* amorphous In-Ga oxide (In:Ga = 1:2), In atom (bonded to 5 O; to 6 O without the defect; 3.12 Å from the defect) at an O vacancy (charge 0; the missing O was bonded to 3 Ga; nearest metals Ga at 1.5 Å, Ga at 1.6 Å, Ga at 2.6 Å, In at 3.1 Å and Ga at 3.4 Å): LAK on r2SCAN geometries (remark: such values missed their lab check, which had only other elements; a learned potential made the glass) QCC C_Q for In-115 -390 MHz
* Be+Sn co-substituted rocksalt AlN (cation-site fractions: 25% Be, 25% Sn), stress-free, Al24Be12Sn12N48 SQS supercell, one configuration: r2SCAN+rVV10 (remark: not checked against measurements) a-axis lattice parameter 4.213 Å
* amorphous indium zinc oxide with an atomic In:Zn ratio of 1:5, O atom (bonded to 4 Zn; 2.77 Å from the defect) at an O vacancy (charge 0; the missing O was bonded to 4 Zn; nearest metals Zn at 1.7 Å, Zn at 1.8 Å, Zn at 1.9 Å, Zn at 2.1 Å and Zn at 3.2 Å): DFT (r2SCAN) (remark: not checked against measurements; a learned potential made the glass; it may ionize in a larger cell; with the core hole its sign may differ) O 1s binding energy shift in the initial-state approximation, relative to the O mean in the pristine film 0.10 eV, defect-induced initial-state shift in the O 1s binding energy of the same atom 0.19 eV
* Al (Fm-3m), Ta_Al + O_i defect complex, periodic simulation cell of 108 sites: RPBE on rescaled r2SCAN geometries (remark: not checked against measurements; the interaction reaches far, so further shells and periodic images may matter) E_bind for the most energetically favourable geometry found (positive if bound) 0.082 eV
* monoclinic HfO2, La-In pair (LaHf–InHf), charge -1, spin 1/2, about C1 symmetry, nucleus: Hf with 7 O at 2.03 to 2.31 Å, 2.16 Å from the atom with the most spin: DD-PBE0 on HSE06 geometries (remark: this charge is never the stable one) integrated spin magnetization in the atom's Voronoi volume 0.002 electrons
* reaction Ti(cyclo[CCHCHCHCH])(Cp)* → Ti(Cp)* + cyclo[CCHCHCHCH]* on Si/Ti-terminated C54-TiSi2(131) (axes a < b < c): harmonic transition-state theory on RPBE//rev-vdW-DF2 (remark: the saddle has no imaginary mode on a rigid slab) log10 of the reverse reaction rate per site in s⁻¹ at unit coverages and 300 °C 7.5
* ZnTe (F-43m), In atom occupying a Zn lattice site (InZn), charge state +1: DFT (r2SCAN) d(In–Te) for the 4 closest Te atoms 2.80 Å, longitudinal force constant ΦL(In–Te) for the 4 Te atoms nearest to In 5.0 eV/Å²
* pristine Mo(110), band of the C-H stretch of CH3 bonded to Mo and Si (the 2nd highest in wavenumber of 3 such; one mode per cell) at the reacting site before the step F* + SiMe3* → SiMe3F (earlier: SiMe3F dissociates at its bond to F), cell covering 1.1 square nanometres: r2SCAN+rVV10 (remark: not checked against measurements) out-of-plane IR intensity per cell 1.1 km/mol